Mg2Zn2SeS3 (C2) / DFT (LDA) (remark: doubtful: it includes the strain energy of another functional's geometry) / energy relative to the composition-weighted average of MgZnSe2 and MgZnS2 in their I-42d forms 4.205 meV/atom